Calculated properties

Within LDA, C at the N position in cubic antiperovskite Ba₃NBi (25% C) (remark: doubtful: the moment doesn't fit the electron count, so bands are partly filled on this k-mesh) is found to have a total magnetic moment per cell of 0.852 μ_B and a largest local magnetic moment (spin contribution) of 0.404 μ_B.
Within GGA-PBE, neutral interstitial Nb in La1 Nb2 O8 Y1 (space group C2) (24-atom cell) is found to have a total magnetic moment per cell of 1 μ_B and a largest local magnetic moment (spin contribution) of 0.213 μ_B.
Hf at the Ta position in O5 Ta2 (space group Pbam) (1 in 8) was studied in PBEsol+U (remark: doubtful: the moment doesn't fit the electron count, so bands are partly filled on this k-mesh), where its total magnetic moment per cell equals 0.554 μ_B and its largest local magnetic moment (spin contribution) equals 0.122 μ_B.
Within r²SCAN, Ge substituting for B (site 2 of 2) in Al2BAs3 (space group P3m1) (1 in 6) (remark: doubtful) is found to have a total magnetic moment per cell of 0.368 μ_B and a largest local magnetic moment (spin contribution) of 0.043 μ_B.
B at the Zn position in ordered Cd₀.₅Zn₀.₅Te (space group P3m1) (under +1.5% of biaxial strain in the (0001) plane, 1 in 9) was studied in GGA-PBEsol (remark: doubtful), where its total magnetic moment per cell equals 0.498 μ_B and its largest local magnetic moment (spin contribution) equals 0.069 μ_B.
Within HSE, Zn at the Al position (site 2 of 2) in Al5 Ga1 N6 (space group P31m) (20% Zn) (remark: doubtful) is found to have a total magnetic moment per cell of 0.111 μ_B and a largest local magnetic moment (spin contribution) of 0.023 μ_B.
Within LAK, Hg at the Al position in Al1 Cs1 O2 (space group I4₁/amd) (under -1% of biaxial strain in the (001) plane, 1 in 8) is found to have a total magnetic moment per cell of 1 μ_B and a largest local magnetic moment (spin contribution) of 0.144 μ_B.
Within PBEsol+D3, a neutral Ge vacancy in hexagonal GeO₂ (27-atom cell) is found to have a total magnetic moment per cell of 4 μ_B and a largest local magnetic moment (spin contribution) of 0.994 μ_B.
Within r²SCAN, Nb at the Hf position in Hf1 O2 (space group P4₂/nmc) (under -2% of biaxial strain in the (001) plane, 1 in 8) is found to have a total magnetic moment per cell of 1 μ_B and a largest local magnetic moment (spin contribution) of 0.779 μ_B.
Within GGA-PBE, Br at the S position (next to 3 Cr and 1 Cu) in Al1 Cr4 Cu1 S8 (space group I4̄m2) (1 in 16) (remark: doubtful: the moment doesn't fit the electron count, so bands are partly filled on this k-mesh) is found to have a total magnetic moment per cell of 23.55 μ_B and a largest local magnetic moment (spin contribution) of 2.879 μ_B.
N substituting for O (site 3 of 4) in WMoO6 (space group Cmm2) (4.17% N) was studied in GGA-PBEsol, where its total magnetic moment per cell equals 1 μ_B and its largest local magnetic moment (spin contribution) equals 0.407 μ_B.
Within GGA-PBE, Zn at the Si position in B20 CoSi (space group P2₁3) (1 in 16) (remark: doubtful: the moment doesn't fit the electron count, so bands are partly filled on this k-mesh) is found to have a total magnetic moment per cell of 0.513 μ_B and a largest local magnetic moment (spin contribution) of 0.050 μ_B.
Within GGA-PBE, La substituting for Ba (site 3 of 3) in Ba4Nb2O9 (space group P63/m) (1 in 8) (remark: doubtful) is found to have a total magnetic moment per cell of 0.267 μ_B and a largest local magnetic moment (spin contribution) of 0.063 μ_B.
A neutral Sb vacancy in Fe1 Ni1 Sb1 (space group R3m) (24-atom cell) was studied in BLYP (remark: doubtful), where its total magnetic moment per cell equals 0.130 μ_B and its largest local magnetic moment (spin contribution) equals 2.997 μ_B.
Within LDA, Si substituting for N (site 1 of 2) in AsPN2F4 (space group Cm) (1 in 6) is found to have a total magnetic moment per cell of 1 μ_B and a largest local magnetic moment (spin contribution) of 0.238 μ_B.
A neutral B antisite on the As site in As1 B1 (space group I4̄m2) (under -0.8% of biaxial strain in the (001) plane, 32-atom cell) was studied in mBJ (remark: doubtful: the moment doesn't fit the electron count, so bands are partly filled on this k-mesh), where its total magnetic moment per cell equals 0.593 μ_B and its largest local magnetic moment (spin contribution) equals 0.046 μ_B.
S at the I position in Cl1 I2 K3 (space group P3̄m1) (1 in 8) was studied in HSE, where its total magnetic moment per cell equals 1 μ_B and its largest local magnetic moment (spin contribution) equals 0.512 μ_B.
Co substituting for Li in ferroelectric LiNbO3 (space group R3c) (1 in 8) was studied in GGA-PBEsol, where its total magnetic moment per cell equals 2 μ_B and its largest local magnetic moment (spin contribution) equals 1.992 μ_B.
Within r2SCAN+D3(BJ)-ATM, a neutral N vacancy in SD-Li₂PNO₂ (48-atom cell) is found to have a total magnetic moment per cell of 1 μ_B and a largest local magnetic moment (spin contribution) of 0.081 μ_B.
A neutral W vacancy (next to 3 S and 3 Se) in S1 Se1 W1 (space group P6̄m2) (36-atom cell) was studied in LDA (remark: doubtful), where its total magnetic moment per cell equals 0.216 μ_B and its largest local magnetic moment (spin contribution) equals 0.049 μ_B.
Within GGA-PBEsol, neutral interstitial F in F6 Ge1 K2 (space group P3̄) (27-atom cell) is found to have a total magnetic moment per cell of 1 μ_B and a largest local magnetic moment (spin contribution) of 0.475 μ_B.
Within r2SCAN+D4, La at the Sr position in orthorhombic SrH₂ (1 in 8) (remark: doubtful) is found to have a total magnetic moment per cell of 0.276 μ_B and a largest local magnetic moment (spin contribution) of 0.056 μ_B.
Within LDA, a neutral Ge vacancy (site 2 of 2) in ordered Ge₀.₇₅Si₀.₂₅O₂ (space group C2/m) (36-atom cell) (remark: doubtful: the moment doesn't fit the electron count, so bands are partly filled on this k-mesh) is found to have a total magnetic moment per cell of 3.416 μ_B and a largest local magnetic moment (spin contribution) of 0.301 μ_B.
Within GGA-PBE, a neutral Al vacancy in AlGaO3 (space group R3c) (40-atom cell) (remark: doubtful) is found to have a total magnetic moment per cell of 3 μ_B and a largest local magnetic moment (spin contribution) of 0.374 μ_B.
Within GGA-PBEsol, Ge at the Al position (site 2 of 2) in Al2 In1 P3 (space group P3m1) (1 in 8) (remark: doubtful: the moment doesn't fit the electron count, so bands are partly filled on this k-mesh) is found to have a total magnetic moment per cell of 0.778 μ_B and a largest local magnetic moment (spin contribution) of 0.077 μ_B.
A neutral H interstitial in TiSiC2 (space group P63mc) (32-atom cell) was studied in PBE0 (remark: doubtful), where its total magnetic moment per cell equals 0.500 μ_B and its largest local magnetic moment (spin contribution) equals 0.060 μ_B.
Within GGA-PBEsol, a neutral Li vacancy in Li1 Mn1 O2 (space group Fddd) (32-atom cell) is found to have a total magnetic moment per cell of 1 μ_B and a largest local magnetic moment (spin contribution) of 3.452 μ_B.
Within GGA-PBE, a neutral Ga vacancy (site 2 of 3) in In2Ga3AlN6 (space group Pm) (24-atom cell) (remark: doubtful: the moment doesn't fit the electron count, so bands are partly filled on this k-mesh) is found to have a total magnetic moment per cell of 1.749 μ_B and a largest local magnetic moment (spin contribution) of 0.444 μ_B.
N at the O position in Al1 O3 Y1 (space group R3̄c) (8.33% N) was studied in GGA-PBEsol, where its total magnetic moment per cell equals 1 μ_B and its largest local magnetic moment (spin contribution) equals 0.688 μ_B.
A neutral Sb vacancy in Li3 Sb1 (space group Fm3̄m) (64-atom cell) was studied in PBE+D3(BJ) (remark: doubtful), where its total magnetic moment per cell equals 0.239 μ_B and its largest local magnetic moment (spin contribution) equals 0.002 μ_B.
A neutral Cu antisite on the Li site (site 2 of 2) in Cu1 Li2 Mo1 O8 W1 (space group P1) (26-atom cell) was studied in GGA-PBEsol (remark: doubtful: the moment doesn't fit the electron count, so bands are partly filled on this k-mesh), where its total magnetic moment per cell equals 0.706 μ_B and its largest local magnetic moment (spin contribution) equals 0.456 μ_B.
A neutral Zn vacancy (site 4 of 4) in ordered Mg₀.₂₅Cd₀.₂₅Zn₀.₅O (space group P3m1) (48-atom cell) was studied in GGA-PBE (remark: doubtful: the moment doesn't fit the electron count, so bands are partly filled on this k-mesh), where its total magnetic moment per cell equals 1.546 μ_B and its largest local magnetic moment (spin contribution) equals 0.307 μ_B.